Simulation summary

crystal & space group & case & method & remark & result \\
\hline
SnGeSTe & Pm & uniaxial [010] strain of +1.5% & TM & doubtful & average electron effective mass 0.31 m0 \\
CsKSnF6 & P312 & - & SevenNet-l3i5 (machine-learned potential) & - & mean atomic volume 24.0 Å^3/atom \\